DFT results

compound & symmetry & method & result \\
\hline
K2MgSnI6 & P312 & r2SCAN+rVV10 & ΔH$_{f}$ -1.15 eV/atom \\
CaCuO$_{2}$ & Cmcm, No. 63 & rev-vdW-DF2 & magnetization M 0.00 μ_B/atom \\
Ti$_{2}$Ru & I4/mmm, No. 139 & DFT-r2SCAN & calculated bandgap energy 0.00 eV \\
Sr$_{2}$YN$_{2}$ & P$\bar{3}$m1, No. 164 & r2SCAN+rVV10 & magnetization M 0.00 μ_B/atom \\